Simulation summary

When the band of the umbrella of CH3 bonded to N (3 modes per cell) at the reacting site after the step Si-H* + Hf(NEtMe)4 → Si-Hf(NEtMe)3* + HNEtMe on H–Si(100)(2×1) with one Si–H bond per dimer atom (slab model with a cell area of 1.2 nm²) is calculated with PBEsol (remark: the product may have lower forms), the harmonic wavenumber (intensity-weighted mean) is 1372 cm-1. We ran rev-vdW-DF2 on the band of the O-H stretch of hydrogen-bonded OH bonded to Si (the highest in wavenumber of 3 such; one mode per cell) at the reacting site after the step O-H* + SiMe2(NMe2)2 → O-SiMe(NMe2)2* + CH4 on amorphous SiO2 with 4.1 OH per nm² (1.5 nm² cell) (remark: such values missed their lab check in r2SCAN+rVV10; one small patch, and a learned potential made the glass; the product may have lower forms) and found that its harmonic wavenumber is 3273 cm-1.